According to r2SCAN meta-GGA, orthorhombic AlPtDy(100) (Pnma) has a surface energy of 1.48 J/m2. At the r2SCAN meta-GGA level, monoclinic MoO₃ (Pc) shows a bulk modulus of 34 GPa. At the full matrix elements in PBEsol, on HSE06's bands level, orthorhombic BeP₂ (Pna2₁) (carriers: electrons) shows an electron mobility from full matrix elements of 570 cm²/(V s). At the r2SCAN meta-GGA level, monoclinic MgSi(101) (P2₁/m) shows a work function of 3.16 eV. According to r2SCAN meta-GGA, hexagonal ScY₂CS₂ (P6₃/mmc) (remark: the magnetic order is undecided) has a net magnetic moment of 0.09 μB/atom. At the r2SCAN meta-GGA level, tetragonal Bi₂Pd₂TiCa (I-42d) (temperature: 300) shows a lattice thermal conductivity along c at 300 K by the Boltzmann equation in r2SCAN of 3.19 W/(m K). According to r2SCAN meta-GGA, monoclinic TiAlYSrO₆(010) (Pc) has a surface energy of 1.45 J/m2. According to r2SCAN meta-GGA, hexagonal V₄CAs₃ (P6₃/mmc) has a volume of 13.3 Å³/atom. According to anisotropic Eliashberg theory in r2SCAN, hexagonal InTi₂B₂ (P-6m2) has a superconducting temperature by anisotropic Eliashberg theory in r2SCAN of 0.0 K. At the HSE06 hybrid DFT level, RuOsAl4 (F222) shows a net magnetic moment of 0.00 μB/atom. According to r2SCAN meta-GGA, cubic GaCr₃V₃Ge (Ia-3) has a bulk modulus of 111 GPa. According to r2SCAN meta-GGA, tetragonal Pt₂Sc₂GeTe (I-42d) has a net magnetic moment of 0.00 μB/atom.